First-principles data

Ba2H3I in P-3m1, trigonal by HISS -> calculated smallest direct gap 3.990 eV
CH5NO2 in Pc, monoclinic, at p = 4 GPa by HSE06+D3(BJ) -> calculated energy gap 6.0 eV
Al2As7Ga2In3 in R3m, rhombohedral by PET-OMAD-S+D3(BJ) (machine-learned potential) -> formation enthalpy -0.2 eV atom⁻¹
AlCTi in P4/nmm, tetragonal by DFT-r2SCAN -> near-Fermi-level density of states (DOS, window half-width ≈ 0.2 eV) 0.455 states/eV per atom, orientationally averaged unscreened plasma frequency 5.718 eV, basal-plane Drude plasma energy ħω_p 5.672 eV, c-axis Drude plasma frequency 5.810 eV, direction-averaged ρλ 9.028 10⁻¹⁶ Ω m², product of resistivity and electron mean free path in the ab plane 9.383 10⁻¹⁶ Ω m²